Simulation summary

MgAlCrO<sub>4</sub> [P-4m2, no. 115] by r2SCAN+U => enthalpy of formation -2.98 eV per atom
WOBr<sub>4</sub> [I4, no. 79] by PBE => enthalpy of formation -0.91 eV per atom [experimental value: WOBr4 (tetragonal, I4): formation enthalpy = -548 kJ/mol, or -0.947 eV/atom]
Os<sub>3</sub>Ir<sub>2</sub>Cu [P-6m2, no. 187] by r²SCAN => enthalpy of formation 0.03 eV per atom
Ca<sub>13</sub>Pt<sub>2</sub>Cd<sub>2</sub> [Immm, no. 71] by r²SCAN => enthalpy of formation -0.35 eV per atom
Rb<sub>2</sub>Zn<sub>3</sub>SiP<sub>4</sub> [C222, no. 21] by r²SCAN => enthalpy of formation -0.47 eV per atom
Sr<sub>2</sub>AsF [Pnma, no. 62] by r²SCAN => enthalpy of formation -2.44 eV per atom
Ba<sub>2</sub>LaPuO<sub>6</sub> [Fm-3m, no. 225] by r²SCAN => enthalpy of formation -3.23 eV per atom
Na<sub>2</sub>BaCdP<sub>2</sub> [Pmc2<sub>1</sub>, no. 26] by r2SCAN+rVV10 => enthalpy of formation -0.72 eV per atom
CsCuF<sub>6</sub> [Pnnm, no. 58] by r²SCAN => enthalpy of formation -1.66 eV per atom
ScBC2N2 [R-3m] by r²SCAN => enthalpy of formation -0.18 eV per atom
Mg<sub>4</sub>TeSe<sub>2</sub>S [I-42m, no. 121] by r2SCAN+rVV10 => enthalpy of formation -1.38 eV per atom
LaThTeBr<sub>5</sub> [Pm, no. 6] by rev-vdW-DF2 => enthalpy of formation -1.78 eV per atom
VRuP2 [P-3m1] by r²SCAN => enthalpy of formation -0.63 eV per atom
ZnHfN2 [P3m1] by PBE => enthalpy of formation -0.93 eV per atom
Zr<sub>2</sub>MnFe<sub>3</sub> [R-3m, no. 166] by r²SCAN => enthalpy of formation -0.19 eV per atom
Cs<sub>2</sub>In<sub>3</sub>As [P6/mmm, no. 191] by r2SCAN+rVV10 => enthalpy of formation -0.33 eV per atom
Li3GdF6 [P4/nmm] by r2SCAN+rVV10 => enthalpy of formation -3.63 eV per atom
Tl<sub>2</sub>C<sub>15</sub>F<sub>2</sub> [Pm, no. 6] by r2SCAN+rVV10 => enthalpy of formation -0.38 eV per atom
Na<sub>23</sub>Tb<sub>3</sub>Mn<sub>10</sub>O<sub>36</sub> [C2, no. 5] by r2SCAN+U => enthalpy of formation -2.09 eV per atom
Li<sub>3</sub>La<sub>3</sub>Bi<sub>4</sub> [I-43d, no. 220] by r²SCAN => enthalpy of formation -0.88 eV per atom
Rb<sub>2</sub>Te [P6<sub>3</sub>/mmc, no. 194] by r²SCAN => enthalpy of formation -1.18 eV per atom
ZnCo<sub>3</sub>S<sub>4</sub> [I-42m, no. 121] by r²SCAN => enthalpy of formation -0.61 eV per atom
MoMn2Ge5 [P-4n2] by r²SCAN => enthalpy of formation -0.01 eV per atom
Li2IrCuZn2 [P-3m1] by r²SCAN => enthalpy of formation -0.25 eV per atom